First-principles data

Compound, Space group, System, Method, Remark, Result
Al5PAs3Sb, Imm2, -, DFT (PBEsol), -, electron effective mass 0.20 m_e
InGa5P6, Cm, "(010) surface, 17.5-Å-thick slab", PBE+D3, -, electron affinity 4.19 eV
Mo4S4Se3Te, P3m1, "neutral V_Se (site 1 of 3), 36-atom supercell", PBE+D3(BJ), doubtful, net spin moment of the cell 0.001 μB
MgCoO2, Pmn2_1, "(100) surface, 6.6-Å-thick slab", rigid-ion Morse (force field), not the ground state, surface energy 1.24 J/m2
lanthanum hexaboride (LaB6), Pm-3m, "Y_La, substitution level 1/8", PET-OMat-S (machine-learned potential), -, substitution energy 1.10 eV
lithium manganese arsenate (LiMnAsO4), I-4, -, PET-OMat-S (machine-learned potential), without LO-TO splitting, highest zone-center phonon 761 cm-1
Cd2SeS, P-4m2, "neutral V_Cd (next to 4 Se), 24-atom supercell", DFT (PBE), doubtful, net spin moment of the cell 0.018 μB
zirconium titanate (ZrTiO4), I-4m2, "(100) surface, 7.8-Å-thick slab", hybrid DFT (HSE06), -, ionization potential 7.83 eV